Computed values

trigonal K2Al2Sb2O7 (space group P-3m1, no. 164) / r2SCAN / K/G 1.95 / speed of longitudinal sound waves 4.91 km s⁻¹ / shear wave velocity 2.71 km s⁻¹ / average sound velocity 3.02 km s⁻¹ / Debye temperature (ΘD) 349 K / theoretical minimum κL 0.87 W/(m·K)
triclinic (Br3)(AsF6) (space group P-1, no. 2) / HSE06 / calculated minimum direct band gap 3.10 eV / calculated Eg (with SOC) 3.03 eV
AgPO3 (space group Pnma) / r2SCAN / avg. Bader charge (Ag) 0.72 e / avg. Bader charge (P) 3.86 e / avg. Bader charge (O) -1.52 e
orthorhombic MoGaB (space group Cmcm, no. 63) / r2SCAN / reflectance at a wavelength of 450 nm 54 % / reflectance at a wavelength of 550 nm 46 % / reflectance at a wavelength of 633 nm 43 % / reflectance at a wavelength of 650 nm 43 %